DFT results

* tetragonal ordered LaZn2Ga0.5Al1.5 [P-4m2, #115], neutral La vacancy, 30 atoms/cell: r²SCAN+D3(BJ) DOS within ~0.4 eV of EF 0.332 states/eV per atom
* trigonal AlWNb2C2 [P3m1, #156]: r2SCAN meta-GGA DOS within ~0.4 eV of EF 0.404 states/eV per atom
* tetragonal RhNbTaTi [P4mm, #99]: DFT-LDA DOS within ~0.4 eV of EF 0.831 states/eV per atom
* orthorhombic ordered CaAl1.5Ga2.5 [C222, #21]: optB88-vdW DOS within ~0.4 eV of EF 0.299 states/eV per atom